Computed values

Y$_{2}$Pd$_{3}$AlGe$_{4}$ [P-4m2, No. 115] / DFT (r2SCAN) / formation energy -0.78 eV atom⁻¹
Sc$_{3}$MgIn [Cmcm, No. 63] / DFT (r2SCAN) / formation energy -0.29 eV atom⁻¹
CaBi2SnO8 [Cmmm] / DFT (r2SCAN) / formation energy -1.53 eV atom⁻¹
LiSr$_{2}$CuN$_{2}$ [P4$_{2}$/mnm, No. 136] / DFT (r2SCAN) / formation energy -0.61 eV atom⁻¹
CsBaZnF$_{6}$ [Imma, No. 74] / DFT (r2SCAN) / formation energy -2.95 eV atom⁻¹
CaZn2(AsO4)2 [P-1] / DFT (r2SCAN) / formation energy -1.87 eV atom⁻¹
SrAgP$_{3}$O$_{9}$ [P-1, No. 2] / DFT (r2SCAN) / formation energy -2.38 eV atom⁻¹
Ba$_{2}$Y$_{2}$CuPtO$_{8}$ [Pnma, No. 62] / DFT (r2SCAN) / formation energy -2.56 eV atom⁻¹
PbMgHgF$_{6}$ [P-31c, No. 163] / DFT (r2SCAN) / formation energy -2.62 eV atom⁻¹
Mg$_{2}$Pd$_{2}$Zn [Immm, No. 71] / DFT (r2SCAN) / formation energy -0.55 eV atom⁻¹
La4NiIr2 [C2/m] / DFT (r2SCAN) / formation energy -0.59 eV atom⁻¹
Ti2InSb3 [P-4m2] / DFT (r2SCAN) / formation energy -0.30 eV atom⁻¹